DFT results

[DFT (r2SCAN)] RbAgTl₂BrCl₃ (No. 6): average nearest-neighbor distance at the 6-coordinate Ag site = 2.974 Å
[hybrid DFT (HSE06)] K6Ag2IBr3 (C2): average nearest-neighbor distance at the 6-coordinate Ag site = 3.514 Å